Simulation summary

1. non-polar Pbcn phase of HfO₂ with 3.12% of the cations replaced by Ca and 6.25% by Ta, relaxed lattice parameters and positions (zero stress), one Hf₂₉Ta₂CaO₆₄ SQS, no configurational averaging: LDA (remark: not checked against measurements) energy relative to the polar Pca21 phase 119.3 meV per formula unit
2. tetragonal HfO₂:Si,Ti (P42/nmc, 3.12% Si and 3.12% Ti relative to all cations), relaxed lattice parameters and positions (zero stress), one Hf₃₀SiTiO₆₄ SQS, no configurational averaging: r2SCAN (remark: the same calculation in r2SCAN+rVV10 missed its lab check; the tetragonal cell is distorted, and is tetragonal only on average) energy relative to the polar Pca21 phase 15.3 meV per formula unit